DFT results

ligand redistribution MoO2I2(g) + AlCl3(g) → MoO2ClI(g) + AlCl2I(g); ωB97X-D3(BJ); molar reaction entropy Δ_rS at T = 298 K and p = 1 bar: 16.6 J/(mol K); zero-point energy correction to the reaction enthalpy: 0.1 kJ mol⁻¹
HfZrO4 (space group Pc), W on Hf's site, net spin 1 μB at charge -3 and 0 μB at charge -4; HSE06 + one-dimensional multiphonon theory (remark: the repulsion is overstated; such values missed their lab check badly, and real capture can be far faster); electron capture cross-section σ_n at room temperature via direct multiphonon emission, defect charge q = -3 before capture: 3e-22 cm²; electron capture cross-section σ_n at 450 K via direct multiphonon emission, defect charge q = -3 before capture: 8.4e-21 cm²; direct multiphonon rate coefficient for electron capture at room temperature into the defect with initial charge q = -3: 2.6e-15 cm³/s; E_a of the electron capture cross section around 300 K, defect initially in charge state -3: 0.24 eV
amorphous In-Zn oxide (In:Zn = 1:3), In atom (bonded to 6 O; 3.65 Å from the defect) at interstitial H (charge -1; as a hydroxyl; nearest metals Zn at 2.3 Å, Zn at 2.5 Å, Zn at 2.6 Å, In at 2.7 Å and Zn at 3.0 Å); DFT-r2SCAN (remark: not checked against measurements; a learned potential made the glass; it may ionize in a larger cell; metals trap two of the electrons, and in HSE06 such forms are almost never as stable as charge +1; without the cell's charged background, about 0.2 eV higher per unit of positive charge; with the core hole its sign may differ); In 1s binding energy shift in the initial-state approximation, relative to the In mean in the pristine film: 0.00 eV; defect-induced initial-state shift in the In 1s binding energy of the same atom: 0.06 eV
O at the (10-11)[1-210] symmetric tilt grain boundary in hcp Ru, interstitial, 2.53 solute atoms per nm²; PBEsol + Landauer transport (remark: the same calculation in r2SCAN missed its lab check on pure metals' clean boundaries; may not be converged); solute contribution to the specific grain boundary resistance: 0.234 fΩ m²; ASR (area-specific resistance): 0.518 fΩ m²; R̄: 45.6 %; areal Landauer conductance: 0.8803 ×10¹⁵ S/m²
rutile tin(IV) oxide (space group P42/mnm), C-for-O substitution (C_{O}), q = +4, C relaxed off-site to a vacancy–interstitial-like geometry, no electron–phonon scattering, defect density 1e20 cm⁻³; r2SCAN + T-matrix and Boltzmann transport (remark: this method missed its lab check on dopants that give free carriers; the defect's scattering is probably a little low); average phonon-defect scattering rate at 1.5 THz due to force-constant changes only: 41 ns⁻¹; average phonon-defect scattering rate at 2 THz due to force-constant changes only: 230 ns⁻¹; average phonon-defect scattering rate at 3 THz due to force-constant changes only: 220 ns⁻¹; average phonon-defect scattering rate at 4 THz due to force-constant changes only: 170 ns⁻¹; average phonon-defect scattering rate at 6 THz due to force-constant changes only: 200 ns⁻¹; average phonon-defect scattering rate at 8 THz due to force-constant changes only: 190 ns⁻¹
a shorted capacitor of tetragonal (P4mm) PbTiO3 (001) between RuO2-ended SrRuO3(001) electrodes, 25 cation planes thick, ending in PbO, cubic perovskite SrRuO3 strained to fit the film, abrupt single-domain model; TASK on r2SCAN+rVV10 geometries (remark: not checked against measurements; carriers spilled into the film in r2SCAN+rVV10, so barriers and fields reflect a pinned band edge, not the interface); out-of-plane electric field E_z inside the film (negative if antiparallel to P): -3.2 MV/cm
adlayer of iPr-dad on Co/Si-terminated CoSi(100), 1.56 nm² cell, iPr-dad: 1,4-diisopropyl-1,4-diazabutadiene; rev-vdW-DF2 (remark: a forced packing, past saturation); work function at a coverage of 3.2 per nm²: 3.21 eV; average QTAIM (Bader) charge per adsorbate at 3.2 nm⁻²: -0.59 e
vacancy of In beside a vacancy of Se in free-standing monolayer InSe; DFT-HSE06 (remark: such sites, shapes and spins missed their lab check); net spin polarization N_↑ − N_↓ in the +2 charge state: 1 μB; net spin polarization N_↑ − N_↓ in the +1 charge state: 0.0 μB; net spin polarization N_↑ − N_↓ in the 0 charge state: 1 μB; net spin polarization N_↑ − N_↓ in the -1 charge state: 0.0 μB